Calculated properties

r2SCAN meta-GGA gives an In atom (with a share of the trapped electrons; neighbours O at 2.12, 2.16, 2.29 and 2.34 Å; nearest metal In at 2.75 Å; 3.36 Å from the defect) at interstitial H (charge -1; as a hydroxyl; nearest metals Zn at 2.4 Å, Ga at 2.4 Å, Zn at 2.5 Å, In at 2.7 Å and In at 2.8 Å) in am-InGaZnO4 (remark: such values missed their lab check, which had only other elements; a learned potential made the glass; metals trap two of the electrons, and in HSE06 such forms are almost never as stable as charge +1) an indium-115 quadrupolar coupling C_Q of -268 MHz and an electric field gradient asymmetry parameter of 0.50.